Computed values

When Sn-119 Mossbauer data on Pt2TiSn in Cmcm, #63 is calculated with r2SCAN meta-GGA, the isomer shift against CaSnO3 or SnO2 (Sn) is 1.77 mm/s, the quadrupole splitting (Sn) is -1.09 mm/s, the field gradient Vzz (Sn) is 11.6 ×10²¹ V/m² and the field gradient's asymmetry (Sn) is 0.91. We ran r2SCAN+rVV10 on the 119Sn Mössbauer spectrum of Sr2Sn(OH)8 in P21/c and found that its isomer shift against CaSnO3 or SnO2 (Sn) is 0.10 mm/s, its quadrupole splitting (Sn) is -0.53 mm/s, its field gradient Vzz (Sn) is 6.22 ×10²¹ V/m² and its field gradient's asymmetry (Sn) is 0.42.